First-principles data

At the HSE06 level, Ga2Al2As3Sb [C2] shows a formation energy of -0.45 eV per atom.

At the PET-OMat-S+D3(BJ) (machine-learned potential) level, Hf1 S6 Ti1 Zr1 [P3m1, trigonal] (+1.5% uniaxial strain along [11-20], other dimensions held) shows a lowest optical phonon at the zone centre (negative if imaginary) of -28.16 cm⁻¹.